Simulation summary

r2SCAN meta-GGA run on Sn2Pd4Sr3 (C2/m, no. 12) finished: colour parameter L* = 78, redness (a*) = 2, CIELAB b* = 11, chroma C* = 12
r2SCAN meta-GGA run on ZnZrSc4 (P4/mmm, no. 123) finished: colour parameter L* = 75, redness (a*) = 4, CIELAB b* = 3, chroma C* = 5
r2SCAN meta-GGA run on PtCo5S8 (F-43m, no. 216) finished: colour parameter L* = 72, redness (a*) = 0.00, CIELAB b* = 2, chroma C* = 2
r2SCAN meta-GGA run on IrYSi (P2_1/c, no. 14) finished: colour parameter L* = 75, redness (a*) = 2, CIELAB b* = 2, chroma C* = 3
r2SCAN meta-GGA run on Zn5Cu2Ni (I4/mmm, no. 139) finished: colour parameter L* = 80, redness (a*) = -2, CIELAB b* = -4, chroma C* = 4
r2SCAN meta-GGA run on CuMoTiHf (F-43m, no. 216) finished: colour parameter L* = 80, redness (a*) = 2, CIELAB b* = 6, chroma C* = 6
r2SCAN meta-GGA run on NiPd2Sb4 (C2/m) finished: colour parameter L* = 85, redness (a*) = 0.00, CIELAB b* = 2, chroma C* = 2
r2SCAN meta-GGA run on Rh4CuGe2 (R-3m) finished: colour parameter L* = 78, redness (a*) = -4, CIELAB b* = 8, chroma C* = 9
r2SCAN meta-GGA run on Al2NiFe (P4/mmm, no. 123) finished: colour parameter L* = 77, redness (a*) = -1, CIELAB b* = 13, chroma C* = 13
r2SCAN meta-GGA run on CuZrSc2 (P4/mmm, no. 123) finished: colour parameter L* = 79, redness (a*) = -3, CIELAB b* = 3, chroma C* = 4
r2SCAN meta-GGA run on Ba2Au2SnP (P-6m2) finished: colour parameter L* = 70, redness (a*) = 3, CIELAB b* = 4, chroma C* = 5
r2SCAN meta-GGA run on MgNi2Sn (P63/mmc) finished: colour parameter L* = 67, redness (a*) = 0.00, CIELAB b* = -6, chroma C* = 6
r2SCAN meta-GGA run on Al7Mg2 (P-31m, no. 162) finished: colour parameter L* = 95, redness (a*) = -1, CIELAB b* = 0.00, chroma C* = 1
r2SCAN meta-GGA run on V2Ni6Ir (C2/m) finished: colour parameter L* = 86, redness (a*) = -1, CIELAB b* = 0.00, chroma C* = 1
r2SCAN meta-GGA run on SnInPdMg (P3m1, no. 156) finished: colour parameter L* = 87, redness (a*) = -3, CIELAB b* = 2, chroma C* = 3
r2SCAN meta-GGA run on Ga3PtY3Si2 (P-62m, no. 189) finished: colour parameter L* = 77, redness (a*) = 3, CIELAB b* = -4, chroma C* = 5
r2SCAN meta-GGA run on NbHfC2 (R-3m, no. 166) finished: colour parameter L* = 61, redness (a*) = 3, CIELAB b* = -11, chroma C* = 12
r2SCAN meta-GGA run on Ti2S3 (P-31c, no. 163) finished: colour parameter L* = 63, redness (a*) = -5, CIELAB b* = 3, chroma C* = 6
r2SCAN meta-GGA run on Al2Pd5Ca3 (P4/mbm, no. 127) finished: colour parameter L* = 87, redness (a*) = -4, CIELAB b* = 15, chroma C* = 15
r2SCAN+rVV10 run on Zn2Sr2BaGe2 (R-3m, no. 166) finished: colour parameter L* = 73, redness (a*) = -1, CIELAB b* = 3, chroma C* = 3
r2SCAN meta-GGA run on SnGa2Ir2RhY3 (Amm2, no. 38) finished: colour parameter L* = 74, redness (a*) = 0.00, CIELAB b* = -7, chroma C* = 7
r2SCAN meta-GGA run on InZn4Pd3La2 (P-4m2, no. 115) finished: colour parameter L* = 80, redness (a*) = 1, CIELAB b* = 6, chroma C* = 7
r2SCAN meta-GGA run on ZnPd3Sb8 (R-3, no. 148) finished: colour parameter L* = 83, redness (a*) = -1, CIELAB b* = -2, chroma C* = 2
r2SCAN meta-GGA run on PtSb2 (Pnnm, no. 58) finished: colour parameter L* = 79, redness (a*) = 0.00, CIELAB b* = -3, chroma C* = 3